Computed values

- one Ga atom on free-standing monolayer h-BN with a six-atom hole (one ring), landing site, 66 atoms in the sheet supercell: r2SCAN+rVV10 highest filled level relative to the vacuum (on the atom's side) -5.12 eV, lowest empty level relative to the vacuum (on the atom's side) -4.10 eV
- junction of two bcc W(110) electrodes separated by N at 7 atoms per nm², stacking from bottom to top, close-packed rows parallel: PBEsol + Landauer transport (remark: the same calculation in r2SCAN missed its lab check on sharp joins of pure metals; an idealized interface) specific resistance 1.02 fΩ m², mean electron reflection probability 47.6 %, Landauer conductance per area 0.4665 ×10¹⁵ S/m²